We ran DFT-LDA on spinel CuTiCrS$_{4}$ in Imma (remark: doubtful: it includes the strain energy of another functional's geometry) and found that its energy relative to the composition-weighted average of CuTi$_{2}$S$_{4}$ and CuCr$_{2}$S$_{4}$ in their Fd$\bar{3}$m forms is 3.238 meV atom⁻¹.